Task: estimate the rev-vdW-DF2 result for the dissociation of Si$_{3}$H$_{8}$* into SiH$_{3}$SiH$_{2}$SiH$_{2}$* and H* on the Si-terminated TiSi(210) surface (lattice parameters b < c < a) (remark: this method missed its lab check; it probably has a faster way to split).
Answer: E$_{a}$,app (from the gas-phase reactant) -2.28 eV

Q: What does rev-vdW-DF2 give for the reaction Ru(C6H6)(chd)* → Ru(chd)* + C6H6* on Ru(0001) precovered with 1.3 chd per nm² (1.59 nm² cell, chd: 1,3-cyclohexadiene) (remark: this method missed its lab check on clean surfaces' barriers; the search may have missed a lower arrangement of the layer; the path may rise further; any barrier to entering the layer is left out; only an estimate, as no saddle converged)?
A: The E$_{a}$,app (from the gas-phase reactant) is -0.29 eV.